First-principles data

r²SCAN predicts that anatase TiO₂:Cl (I41/amd) with Cl_O on 0.781% of O sites, 4.6×10²⁰ cm⁻³ (periodic array of neutral dopants, at the undoped r2SCAN lattice, site symmetry m, no spin-orbit coupling) (remark: the same calculation in HSE06 missed its lab check; another form is close in energy, and other methods may prefer it) has an optical effective mass m*_opt from rigidly filling the undoped host's conduction band with as many electrons of 0.771 m0 and a bare plasma frequency ωp of the pristine host under rigid-band n-type doping to the same carrier density of 0.904 eV. LAK on r2SCAN geometries predicts that BP (F-43m) at 3.12% Te occupancy of the P site (1.3×10²¹ Te atoms per cm³) (periodic array of neutral dopants, at the undoped r2SCAN lattice, no spin-orbit coupling) (remark: the same calculation in HSE06 missed its lab check) has an optical effective mass m*_opt from rigidly filling the undoped host's conduction band with as many electrons of 0.416 m0 and a bare plasma frequency ωp of the pristine host under rigid-band n-type doping to the same carrier density of 2.11 eV. TASK on r2SCAN geometries predicts that heavily Be-doped InAlP₂ (P-4m2) with 3.12% substitution on the Al sublattice (3.4×10²⁰ cm⁻³) (ordered alloy, periodic array of neutral dopants, at the undoped r2SCAN lattice, no spin-orbit coupling) (remark: the same calculation in HSE06 missed its lab check) has a hole optical effective mass (undoped host, same hole concentration, jellium background) of 0.581 m0 and an unscreened plasma energy of the pristine host with as many holes and a uniform compensating background charge of 0.898 eV. r²SCAN predicts that α-Ga₂O₃ (R-3c) doped with Zr on 3.12% of the Ga sites (1.3×10²¹ cm⁻³) (periodic array of neutral dopants, at the undoped r2SCAN lattice, no spin-orbit coupling) (remark: the same calculation in HSE06 missed its lab check) has an optical effective mass m*_opt from rigidly filling the undoped host's conduction band with as many electrons of 0.438 m0 and a bare plasma frequency ωp of the pristine host under rigid-band n-type doping to the same carrier density of 2.02 eV.